DFT results

Formula & Space group & Case & Theory & Nearest-neighbor Si–As distance (4 As atoms) [Å] & Nearest-neighbor Si–In distance (6 In atoms) [Å] \\
\hline
cubic InAs & F-43m, no. 216 & Si interstitial, charge +2 & DFT (PBEsol) & 2.59 & 3.21 \\